DFT results

Crystal  Space group  Case  Theory  Remark  Result
Cu2GaO4Sc  P-3m1  1 + 1 superlattice  MACE-MPA-0 (machine-learned potential)  -  bulk modulus B0 131 GPa
rock salt hafnium nitride  Fm-3m  -  DFT (PBEsol)  doubtful  nearest-neighbor distance averaged over all atoms 2.253 Å